First-principles data

formula; symmetry; case; method; remark; result
Tl₂ZnICl₃; #4; -; AM05; -; volume 31.2 Å³/atom
alpha-AuSe; -; -; rVV10; -; density of states within about 0.4 eV of the Fermi level 0.196 states/eV per atom
TiSi; -; (010)-oriented film, ~8 Å thick, outermost Ti replaced by Hf; PBE; -; density of states within about 0.2 eV of the Fermi level 0.698 states/eV per atom
BeF₂(101̄1) surface; #180; d_slab = 13.3 Å; HSE06; -; calculated smallest direct gap 8.371 eV
alpha-MoCl₃; -; two-dimensional crystal, number of layers: 1; PBEsol; -; electron affinity 4.93 eV
B2 RuAl; Pm-3m; Si substituting for Al, 1 in 16; r2SCAN; -; substitution energy -0.39 eV
HfTa2Ge4Si2; P2; -; LDA (VWN); doubtful: it includes the strain energy of another functional's geometry; energy of mixing from Ta3Ge4Si2 and Hf3Ge4Si2 in the C222 structure -14.37 meV/atom
In₄Sb₃As; #215; -; r2SCAN; doubtful: it includes the strain energy of another functional's geometry; formation energy -0.27 eV/atom
HfZr₃O₈; #121; -; PBE; doubtful: it includes the strain energy of another functional's geometry; formation energy -3.43 eV/atom
Ba₂Mg₄Pb₃Sb; #115; -; vdW-DF-C09; -; density of states within about 0.4 eV of the Fermi level 0.218 states/eV per atom
LiAl; #166; with +2% equibiaxial strain applied parallel to (111); PBE; -; density of states within about 0.4 eV of the Fermi level 0.170 states/eV per atom
tetragonal WSi₂(101) surface; #139; d_slab = 9.0 Å; PBE; -; surface energy 2.13 J/m2
MnIrSi; Pnma; (010) surface, 5.8 Å film; PET-OMat-S (machine-learned potential); -; surface energy 2.21 J/m2
W2CSi; P-6m2; -; PBEsol; -; volume 12.4 Å³/atom
Sc3Al2N5; Immm; (010) surface, 4.4 Å film; PBEsol; -; electron affinity 2.66 eV
Cs4I3Br; Im-3m; -; MS2; -; volume 47.5 Å³/atom